| Crystal | Space group | Theory | Formation energy [eV/atom] | measured |
|---|---|---|---|---|
| GdScTa2B6 (gadolinium scandium tantalum boride) | Pmn21 | r²SCAN | -0.7 | - |
| K5As4 (potassium arsenide) | C2/m | r2SCAN+rVV10 | -0.6 | formation enthalpy -452.7 kJ/mol, or -0.5213 eV/atom (298 K) |
| Rb2TlSb (rubidium thallium antimonide) | Fm-3m | r2SCAN+rVV10 | -0.3 | - |
| Co3In2Sn | P6/mmm | GGA-PBEsol | 0.0 | - |
| intermetallic MoCoNi6 | P63/mmc | r²SCAN | 0.1 | - |
| NdPS | Pnma | r²SCAN | -1.8 | - |
| Ag2MgO4 | I41/a | r²SCAN | -0.9 | - |
| Ag2RaSnS4 | I-42m | r²SCAN | -0.9 | - |